Compound & Method & Remark & Result \\
\hline
Ru(CH3C(O)CC(CH3)O) adsorbed on Ru/Si-terminated CsCl-type RuSi(110) & rev-vdW-DF2 & - & Ru-O bond length within the adsorbate 2.06 Å; longest C-O bond length within the adsorbate 1.33 Å \\
Ru(C2H5)Cl(CO)3/Ru(0001) & rev-vdW-DF2 & a ligand is bound by another atom than usual & Ru-O bond length within the adsorbate 2.31 Å; Ru-Cl bond length within the adsorbate 2.53 Å \\